Task: estimate the rev-vdW-DF2 result for O$_{2}$ on CH$_{2}$CHCH$_{2}$-precovered Ir(211) (1.8 CH$_{2}$CHCH$_{2}$/nm²) (in-plane cell area 1.09 nm²).
Answer: Bader charge on the adsorbate (net) -0.77 e, adsorption-induced work function shift Δφ 0.43 eV and highest unscaled harmonic adsorbate frequency ω$_{max}$ 604 cm⁻¹